Simulation summary

1. Te(0001) slab [No. 152], 10.0 Å thick film: DFT-r2SCAN specific surface energy 0.38 J/m2
2. ordered W₀.₅Mo₀.₅N(100) slab [No. 44], 7.1 Å thick film: DFT-PBE (remark: doubtful: it includes the strain energy of another functional's geometry) specific surface energy 1.92 J/m2
3. ZrNbCN(112̄0) slab [No. 160], 8.0 Å thick film: DFT-PBEsol specific surface energy 3.07 J/m2
4. wurtzite CdO(101̄0) slab, 15.5 Å thick film: DFT-PBE (remark: doubtful: it includes the strain energy of another functional's geometry) specific surface energy 0.92 J/m2 [experimental value: CdO (Fm-3m): mean surface energy = 0.5 J/m² (rough surface enthalpy from heat of dissolution of powder, heat of solution calorimetry)]
5. ordered Hf₀.₂₅Zr₀.₇₅O₂(001) slab [No. 71], 6.9 Å thick film: DFT-r2SCAN specific surface energy 0.89 J/m2
6. ZrTi₂N₃(001) slab [No. 71], 18.4 Å thick film: DFT (LDA) (remark: doubtful: it includes the strain energy of another functional's geometry) specific surface energy 3.25 J/m2
7. HfZrCN(112̄0) slab [No. 160], 8.2 Å thick film: SevenNet-l3i5 (machine-learned potential) specific surface energy 2.71 J/m2
8. InGa₂N₃(100) slab [No. 36], 5.0 Å thick film: PET-OMat-S (machine-learned potential) specific surface energy 1.56 J/m2
9. TiTaSiGe(100) slab [No. 59], 3.6 Å thick film: DFT-PBE specific surface energy 1.68 J/m2
10. hexagonal GeO₂(0001) slab, 9.5 Å thick film: AM05 specific surface energy 0.64 J/m2
11. rock-salt NaF(001) slab, 6.9 Å thick film: PET-MAD-S 1.6+D3(BJ) (machine-learned potential) specific surface energy 0.53 J/m2
12. NiAl₂(101̄0) slab [No. 164], 12.0 Å thick film: MACE-MPA-0 (machine-learned potential) specific surface energy 1.12 J/m2